Ni₃Si₄ (C2/m, no. 12), -1.2% (010) biaxial strain by DFT (r2SCAN) -> lattice parameter along the a axis 10.65 Å, b-axis lattice constant 3.649 Å, c lattice constant 4.577 Å, density 5.559 g/cm3, mean NN distance 2.290 Å, shortest center-to-vertex distance in the Ni coordination polyhedron 2.255 Å
MnCo₄Ga₃ (Pmmm, no. 47) by DFT (r2SCAN) (remark: doubtful) -> lattice parameter along the a axis 2.946 Å, b-axis lattice constant 3.998 Å, c lattice constant 7.983 Å, density 8.828 g/cm3, mean NN distance 2.450 Å
La₂BiTe (Cmme, no. 67) by DFT (r2SCAN) -> lattice parameter along the a axis 9.310 Å, b-axis lattice constant 13.16 Å, c lattice constant 9.298 Å, density 7.162 g/cm3, mean NN distance 3.283 Å, shortest center-to-vertex distance in the Te coordination polyhedron 3.283 Å
ordered Mg₃Pd₄Sb₀.₅As₀.₅ (P2/m, no. 10), +1% (001) biaxial strain by DFT (r2SCAN) -> lattice parameter along the a axis 7.846 Å, b-axis lattice constant 4.534 Å, c lattice constant 7.753 Å, density 7.653 g/cm3, mean NN distance 2.705 Å, shortest center-to-vertex distance in the As coordination polyhedron 2.663 Å
B₂PAs (I-42d, no. 122), +1.6% [001] uniaxial strain by hybrid DFT (HSE06) -> lattice parameter along the a axis 4.631 Å, c lattice constant 9.422 Å, density 4.192 g/cm3, mean NN distance 1.993 Å, shortest center-to-vertex distance in the P coordination polyhedron 1.969 Å, maximum first-shell P–neighbour separation r_max 1.969 Å
NiAs-type VS (P6₃/mmc, no. 194) by DFT (r2SCAN) -> lattice parameter along the a axis 3.176 Å, c lattice constant 6.069 Å, density 5.200 g/cm3, mean NN distance 2.380 Å, shortest center-to-vertex distance in the S coordination polyhedron 2.380 Å, maximum first-shell S–neighbour separation r_max 2.380 Å; vs lab value: a = 3.36, c = 5.813 Å (B8_1), density 4.89 g/cm³ (hexagonal, theoretical density)
PtNb₂Te₆ (C2/m, no. 12), 2 GPa by r²SCAN+rVV10 -> lattice parameter along the a axis 13.33 Å, b-axis lattice constant 3.540 Å, c lattice constant 11.04 Å, density 8.148 g/cm3, mean NN distance 2.707 Å, average distance from the Te site to its 3 nearest neighbors 2.783 Å
In₆NP₄As (P3m1, no. 156) by DFT (r2SCAN) -> lattice parameter along the a axis 4.097 Å, c lattice constant 20.14 Å, density 5.113 g/cm3, mean NN distance 2.468 Å
Cs₄KCuO₂Se (P4/mmm, no. 123) by DFT (r2SCAN) -> lattice parameter along the a axis 5.959 Å, c lattice constant 8.778 Å, density 3.970 g/cm3, mean NN distance 2.635 Å
bcc V, +2% (111) biaxial strain by DFT (r2SCAN) -> lattice parameter along the a axis 2.983 Å, density 6.392 g/cm3, mean NN distance 2.475 Å, shortest center-to-vertex distance in the V coordination polyhedron 2.475 Å, maximum first-shell V–neighbour separation r_max 2.618 Å, lattice strain perpendicular to the (111) planes -4.199 %; vs lab value: unstrained V (bcc, Im-3m): a = 3.039 Å (298 K), density 6110 kg/m³ (292 K)
YZnAl (P6₃/mmc, no. 194), -2.4% (0001) biaxial strain by DFT (r2SCAN) -> lattice parameter along the a axis 4.319 Å, c lattice constant 7.493 Å, density 4.972 g/cm3, mean NN distance 2.702 Å, shortest center-to-vertex distance in the Al coordination polyhedron 2.494 Å, maximum first-shell Al–neighbour separation r_max 2.494 Å
NaFeAlH6 (P312), -0.75% biaxial strain in the (0001) plane by hybrid DFT (HSE06) -> lattice parameter along the a axis 4.253 Å, c lattice constant 5.096 Å, density 2.327 g/cm3, mean NN distance 1.678 Å, shortest center-to-vertex distance in the Fe coordination polyhedron 1.589 Å, maximum first-shell Fe–neighbour separation r_max 1.589 Å